Calculated properties

DFT (r2SCAN) predicts that Nb2Mg2O7 (P-1, No. 2) has a stiffness coefficient c24 of 13.2 GPa, a stiffness coefficient c25 of 15.0 GPa, a stiffness coefficient c26 of 7.9 GPa, a stiffness coefficient c34 of -9.6 GPa, a stiffness coefficient c35 of 12.0 GPa and a stiffness coefficient c36 of 1.5 GPa.
DFT (r2SCAN) gives In3TlS5 (C2/m, No. 12) a b-axis electron effective mass of 0.36 m_0, an electron effective mass along [10−1] of 0.92 m_0 and an electron effective mass in a direction tilted 21 degrees from the perpendicular to the ab plane of 5.8 m_0.